According to RPBE on rescaled r²SCAN geometries, a free-standing 1.71 nm diameter [100] nanowire of NbP [I41md] (48 atoms per repeat, as Nb24P24) (remark: this method missed its lab check on elements' work functions) has an electron work function of 4.01 eV.
According to HSE06, a substitutional Os atom (OsC) in diamond (C) (charge +1, spin 1/2, about D2d symmetry, nucleus: C with 3 C at 1.51 to 1.52 Å and 1 Os at 1.83 Å, 1.83 Å from the atom with the most spin, mean of 4 alike) has a ¹³C hyperfine A-tensor eigenvalue closest to zero of -12.4 MHz, an intermediate-magnitude principal value of the ¹³C hyperfine tensor of -16.0 MHz, a largest-magnitude principal value of the ¹³C hyperfine tensor of -16.4 MHz and a core spin-polarisation contribution to the ¹³C Fermi contact term of 1.88 MHz.
At the RPBE//r²SCAN+rVV10 level, the etch step (*O)SiF3 + H(g) → *OH + SiF3(g) (H• breaking the last Si-O back bond, from the O side; once the site has reacted with 1 HF) on α-quartz SiO2(0001) with 9.7 geminal silanols per nm² (1.44 nm² cell) (remark: not checked against measurements) shows a ΔE (separated reactants → separated products) of -0.43 eV.
According to HSE06 ΔSCF on r²SCAN+rVV10 geometries, a C atom (in C10H14IrO4; bonded to 3 H and C; one of 4 alike) of the adsorbed product of the step O-H* + Ir(acac)3 → O-Ir(acac)2* + Hacac on hydroxylated (-111) face of monoclinic-phase HfO<sub>2</sub> bearing 2.3 terminal and 2.3 bridging OH groups per square nanometer (adsorption density 0.76 nm⁻²) (remark: its lab check passed, but had no case like this; the product may have lower forms) has a C 1s core-level binding energy (CLBE, from the surface's pre-adsorption vacuum level, aligned to one measured peak) of 290.26 eV.
At the ωB97X-D3(BJ) level, the transition state of the gas-phase protolysis Cu(P(CH3)3)Cp + HI → Cu(P(CH3)3)I + CpH (S = 0 pathway) shows an abs(ν<sub>imag</sub>) of 62 cm^-1 and a Hirshfeld charge of the first reactant fragment of 0.05 e.
According to harmonic transition-state theory on r²SCAN+rVV10//rev-vdW-DF2, dissociation of adsorbed Ir(CH<sub>2</sub>CH)(acac) into adsorbed Ir(CH<sub>2</sub>CH) and adsorbed acetylacetonate on the (100) surface of Ir (acac: acetylacetonate) (remark: the same calculation in rev-vdW-DF2 missed its lab check on barriers) has a log10 k<sub>fwd</sub> (s⁻¹) at 200 °C of 3.9, a log10 k<sub>fwd</sub> (s⁻¹) at 300 °C of 5.7, a log10 k<sub>fwd</sub> (s⁻¹) at 400 °C of 6.9 and a log10 k<sub>b</sub> (s⁻¹ per site, unit coverages) at 300 °C of 6.0.
According to r2SCAN, the O–Ga complex (OAs–GaAs) in zinc-blende GaAs [F-43m] (Cs geometry, charge q = -1) has an average O–Ga bond length (3 bonds of the defect O, 64-site supercell, single k-point) of 2.027 angstrom and a net spin magnetic moment of 0 Bohr magnetons.
At the r2SCAN level, a Ga atom (bonded to 4 O; to 5 O without the defect; 2.52 Å from the defect) at an O vacancy (charge +2; the missing O was bonded to 2 In, 1 Ga and 1 Zn; nearest metals In at 2.3 Å, In at 2.5 Å, Ga at 2.5 Å, Zn at 2.5 Å and In at 3.3 Å) in amorphous indium gallium zinc oxide with an atomic ratio of In:Ga:Zn = 1:2:1 (remark: not checked against measurements; a learned potential made the glass; without the cell's charged background, about 0.2 eV higher per unit of positive charge; with the core hole its sign may differ) shows an initial-state Ga 1s core-level binding energy shift relative to the Ga average in the defect-free film of 0.08 eV and an initial-state Ga 1s core-level binding energy shift relative to the same atom in the defect-free structure of 0.26 eV.